| Crystal | Space group | Case | Method | Result | experiment |
|---|---|---|---|---|---|
| trigonal LaCa$_2$P$_2$ | P$\bar{3}$m1, #164 | - | optB86b-vdW | density 2.99 g/cm³; energy above competing phases 97 meV/atom; states at Fermi level 0.35 per eV per atom | - |
| TiNiSi-type LaPtSn | Pnma | - | r2SCAN meta-GGA | density 10.37 g/cm³; energy above competing phases 14 meV/atom; cohesive energy 5.44 eV/atom; states at Fermi level 0.67 per eV per atom | - |
| triclinic titanium azide trichloride | P$\bar{1}$, #2 | - | r2SCAN+D4 | density 2.28 g/cm³; energy above competing phases 274 meV/atom | - |
| tetragonal OsLaC | P4/mmm, #123 | without spin polarization | r2SCAN+rVV10 | density 9.98 g/cm³; cohesive energy 6.92 eV/atom; states at Fermi level 0.562 per eV per atom | - |
| BaPdH2 | P4/mmm | - | r2SCAN meta-GGA | density 6.63 g/cm³; energy above competing phases 42 meV/atom; cohesive energy 3.26 eV/atom; states at Fermi level 0.21 per eV per atom | - |
| hexagonal V$_2$Zr$_3$Si$_3$ | P6$_3$/mcm, #193 | - | DFT (PBEsol) | density 5.94 g/cm³; states at Fermi level 0.66 per eV per atom | - |
| MgNi2Si2 | I4/mmm | - | r2SCAN meta-GGA | density 4.76 g/cm³; energy above competing phases 53 meV/atom; cohesive energy 4.46 eV/atom; states at Fermi level 0.48 per eV per atom | - |
| hexagonal rubidium hexafluoroplumbate(IV) | P6$_3$mc, #186 | - | r2SCAN meta-GGA | density 5.02 g/cm³; energy above competing phases 18 meV/atom; cohesive energy 3.68 eV/atom | - |
| rhombohedral ZnBa$_3$O$_4$ | R3m, #160 | - | r2SCAN meta-GGA | density 5.58 g/cm³; energy above competing phases 100 meV/atom; cohesive energy 4.80 eV/atom | - |
| rhombohedral Bi$_2$Sb$_2$Se$_3$ | R$\bar{3}$m, #166 | - | r2SCAN meta-GGA | density 6.84 g/cm³; energy above competing phases 6 meV/atom; cohesive energy 2.76 eV/atom; states at Fermi level 0.02 per eV per atom | - |
| rhombohedral Au$_2$Ra$_3$ | R$\bar{3}$m, #166 | - | r2SCAN meta-GGA | density 7.43 g/cm³; energy above competing phases 0 meV/atom; cohesive energy 2.85 eV/atom; states at Fermi level 0.34 per eV per atom | - |
| Zr3Nb2Si3B | P63/mcm | - | r2SCAN meta-GGA | density 6.28 g/cm³; cohesive energy 6.46 eV/atom; states at Fermi level 0.292 per eV per atom | - |
| monoclinic Hg$_5$Cl$_4$ | C2/m, #12 | - | r2SCAN+rVV10 | density 7.95 g/cm³; energy above competing phases 14 meV/atom; cohesive energy 1.64 eV/atom | - |
| BeAl3 | Pm-3m | - | r2SCAN meta-GGA | density 2.62 g/cm³; energy above competing phases 158 meV/atom; cohesive energy 3.49 eV/atom; states at Fermi level 0.37 per eV per atom | - |
| rhombohedral dibismuth triselenide | R$\bar{3}$m, #166 | - | r2SCAN+rVV10 | density 7.48 g/cm³; cohesive energy 3.08 eV/atom | density = 7500 kg/m³, cohesive energy = 2.62 eV per atom (heats of formation) |
| monoclinic AcCaBC$_2$ | P2$_1$/m, #11 | - | r2SCAN meta-GGA | density 5.67 g/cm³; cohesive energy 5.70 eV/atom | - |